Calculated properties

Formula  Space group  Theory  Computed band gap [eV]
monoclinic SbB₃O₆  Cc  DFT-PBE  4.75
trigonal BaGaSnH  P3m1  hybrid DFT (HSE06)  0.81